DFT results

optB88-vdW on rev-vdW-DF2 geometries run on bare tetragonal SrTiO3(001), SrO-ended, ordered monolayer of the sulfonic acid C18H38O3S (R-SO3H → RSO3* + H*, R = octadecyl, H* on a surface anion), 3.3 molecules per nm², 1 per cell (remark: not checked against measurements) finished: grafting energy per molecule from the vapour onto the ungrafted surface (favourable when negative) = -5.04 eV